Crystal; Method; Shortest bond from adsorbate C to surface Pt [Å]; Shortest bond from adsorbate N to surface Pt [Å]; Longest C-N bond length within the adsorbate [Å]; N-N bond length within the adsorbate [Å]
Pt(111) with adsorbed CH3N(CH2)NH; rev-vdW-DF2; 2.07; 2.07; 1.50; 1.46